Simulation summary

formula; symmetry; system; functional; remark; result; lab value
Pb2CdSeTe2; P3m1, No. 156; (11-20) facet, 4.4 Å film; BLYP; doubtful: it includes the strain energy of another functional's geometry; surface formation energy -0.03 J/m2; -
Rb2NaP; P63/mmc; -; DFT-HSE06; -; computed band gap 0.84 eV; -
Pb3SSe2; P-3m1, No. 164; (11-20) facet, 8.5 Å film; DFT-PBEsol; -; surface formation energy 0.36 J/m2; -
Hf2CN4; P-3m1, No. 164; (10-11) facet, 5.7 Å film; vdW-DF-C09; -; electron affinity χ 2.95 eV; -
InAl5N4As2; R3, No. 146; Zn_{Al} (site 2 of 3), 1 in 10; DFT-r2SCAN; -; energy of substitution 2.60 eV; -
Sr2Pd6BSi; R-3m, No. 166; La_{Sr}, 1 in 8; DFT-HSE06; -; electronic density of states near the Fermi level (within about 0.4 eV) 0.331 states/eV per atom; -
SrCa3Cu4; P3m1, No. 156; (11-20) facet, 4.2 Å film; DFT-PBEsol; doubtful; electronic density of states near the Fermi level (within about 0.2 eV) 0.471 states/eV per atom; -
LaYAgCu; P4mm; Cd substituting for Cu, 1 in 8; DFT-PBEsol; -; energy of substitution -0.29 eV; -
D024 TiPt3; P63/mmc, No. 194; Zn_{Pt} (site 2 of 2), 1 in 24; mBEEF; -; electronic density of states near the Fermi level (within about 0.4 eV) 0.520 states/eV per atom; -
Hf2O; Pnnm, No. 58; (001) facet, 7.9 Å film; DFT-HSE06; -; work function 3.28 eV; -
HfTa6Mo2; C2/m, No. 12; -; DFT-PBEsol; without LO-TO splitting; highest optical phonon frequency at Γ 199 cm⁻¹; -
Zr4NbGa3; I4/mcm, No. 140; -; BLYP; -; electronic density of states near the Fermi level (within about 0.4 eV) 1.004 states/eV per atom; -
Mg3Hf3Zr; P63/m, No. 176; Hf_{i}⁰, 28-atom cell; TM; -; electronic density of states near the Fermi level (within about 0.4 eV) 0.776 states/eV per atom; -
MgLi3; Pm-3m, No. 221; Pb_{Li}, 1 in 24; PET-OMat-S (machine-learned potential); -; energy of substitution -1.19 eV; -
YNbN2O; Ima2, No. 46; -; DFT-PBEsol; -; "hole effective mass (harmonic mean over directions) 1.591 m_e; Voigt–Reuss–Hill shear modulus 76.76 GPa; polycrystalline Young's modulus (Hill) 204.1 GPa; maximum zone-centre vibrational frequency of the computational cell 884.0 cm⁻¹; isotropic Poisson ratio (VRH) 0.330; polycrystalline P-wave velocity 7.024 km/s"; -
Ca2SnGeTe4; P2/m, No. 10; Pb_{Sn}, 1 in 4; MACE-MPA-0 (machine-learned potential); -; energy of substitution -0.24 eV; -
Y2IrIn; P4/mmm; neutral In vacancy, 32-atom cell, from the pure elements; DFT-HSE06; doubtful: it includes the strain energy of another functional's geometry; formation enthalpy 1.52 eV; -
BaLa2Zn3; P4/mmm, No. 123; -; PET-OMAD-S (machine-learned potential); doubtful: it relaxed to a cell whose proportions differ from the given one's by over 8%; min. optical phonon freq. at Γ (imag. as negative) 51.09 cm⁻¹; -
In2CoNiSb2; -; (11-20) film, about 9 Å thick ({110} on the underlying cubic axes), with Cu for the outermost Co; DFT-PBEsol; doubtful; work function 4.39 eV; -
Rb2LiRhH6; P-3m1, No. 164; (11-20) facet, 11.8 Å film; DFT-PBEsol; -; surface formation energy 0.32 J/m2; -
CrMn2Si; P4/mmm; (110) surface, 3.9 Å film; WC; doubtful; "spin polarisation in the vicinity of the Fermi level -50.61 %; maximum spin magnetic moment on a single atom 2.029 μ_B"; -
In7GaP4As4; Pmm2, No. 25; S_{As} (next to 4 In), 1 in 8; mBEEF; doubtful: it includes the strain energy of another functional's geometry; energy of substitution -0.04 eV; -
AgCu2; I4/mmm, No. 139; (110) facet, 9.6 Å film; rev-vdW-DF2; -; computed band gap 0.00 eV; -
Ga3AlN4; I-42m, No. 121; Ga_{Al}⁰, 32-atom cell; HLE17; -; "computed width of the largest electronic gap close to E_F 2.716 eV; computed E_LUMO − E_HOMO 2.716 eV"; Al0.25Ga0.75N (alloy, amorphous): optical gap 4.1 eV (film, from transmission cutoff near 300 nm, UV-visible transmission)